DFT results

SnSi11 (space group R3), +1.5% biaxial strain in the (0001) plane; HSE06; calculated bandgap energy: 0.85 eV
MoWTa (space group Fmm2), -3% biaxial strain in the (001) plane; EAM (force field); strain energy E$_{s}$: 44.20 meV/atom; ⟨σ$_{∥}$⟩ (tension positive): -15.21 GPa
zinc metagermanate (ZnGeO$_{3}$) (space group R-3), on the lattice of ZnSnO3; rigid-ion Morse (force field) (remark: without LO-TO splitting); highest-frequency Γ mode without LO–TO splitting: 774 1/cm
PbTiNi$_{4}$O$_{8}$ (space group F-43m); LDA (remark: not the ground state; doubtful: it includes the strain energy of another functional's geometry); formation energy: -1.53 eV atom⁻¹